Calculated properties

DD-r2SCAN gives Zn on Ga's site next to a vacancy of As in zinc-blende GaAs (F-43m) (net spin 1 μB at charge +1 and 0 μB at charge 0, in a metastable form at charge 0) (remark: one charge is never the lowest (negative U); such values missed their lab check) a vertical optical emission energy, conduction band to defect, charge +1 before capture of 0.50 eV and an E_abs for hole photoemission to the valence band from q = +1 (vertical) of 0.84 eV.
DFT-r2SCAN gives the vacancy-hydrogen pair (V_N–Hᵢ) in β-Si₃N₄ (P6₃/m) (N site with 3 Si ligands, mean bond length 1.73 Å, net spin moment 0 μB when the charge is +2 and 1 μB when it is +1) (remark: one charge is never the lowest (negative U); such energies were too low in their lab check) a vertical optical emission energy, conduction band to defect, charge +2 before capture of 2.19 eV, a vertical photoionisation energy for electron release from charge state +1 of 4.84 eV, a vertical PL energy, valence band hole captured by the defect at q = +1 of 0.15 eV and an E_abs for hole photoemission to the valence band from q = +2 (vertical) of 2.80 eV.
DFT-HSE06 gives Os on Al's site in wurtzite AlN (P63mc) (net spin 0 μB at charge +1 and 1 μB at charge 0) (remark: such energies were too low in their lab check) a vertical optical emission energy, conduction band to defect, charge +1 before capture of 1.64 eV, a vertical photoionisation energy for electron release from charge state 0 of 3.20 eV, a vertical PL energy, valence band hole captured by the defect at q = 0 of 2.40 eV and an E_abs for hole photoemission to the valence band from q = +1 (vertical) of 3.96 eV.
DFT-r2SCAN gives a rhodium-on-tin substitution (Rh_Sn) in rutile SnO₂ (total magnetization (μB): 2 for q = +1, 1 for q = 0) (remark: such energies were too low in their lab check) a vertical optical emission energy, conduction band to defect, charge +1 before capture of 0.71 eV and an E_abs for hole photoemission to the valence band from q = +1 (vertical) of 1.07 eV.